Within r²SCAN, CrReO₆ (chromium rhenium oxide) in Fm-3m, cubic is found to have a net spin moment of 0.00 μB/atom.